DFT results

Calculations on hcp Fe with PBE yield a bulk elastic modulus of 295 GPa. In the lab, Fe (Im-3m) shows a bulk modulus of 168.3 GPa (300 K). Calculations on IrCo4Al7 (Pmmm) with PBEsol yield a calculated energy gap of 0.00 eV. Calculations on PtCuAl3 (P3m1) (-1% (0001) biaxial strain) with PET-OMAD-S (machine-learned potential) yield an E_strained − E_unstrained of 2.479 meV per atom and a mean in-plane normal stress in the tension-positive convention of -2.629 GPa. Calculations on Sn2GeSiO8 (I-4) with PBEsol (remark: without LO-TO splitting) yield an ω_max(Γ) of 847 cm-1. With r2SCAN, we obtain for Hg3Sb (Pmmm) a D(E) averaged from about 0.2 eV below to about 0.2 eV above EF of 0.344 states/eV per atom and an avg. Fermi velocity vF of 11.41 10⁵ m/s. Calculations on SrBiMnO4 (C2) with PBE+U yield a volume per atom of 15.0 A^3/atom. Calculations on Ba2TiVO6 (C2/c) with PBE+U yield a net magnetization of 0.00 Bohr magnetons per atom. Calculations on Ga3NSb2 (P3m1) with LDA yield a D(E) averaged from about 0.2 eV below to about 0.2 eV above EF of 0.219 states/eV per atom.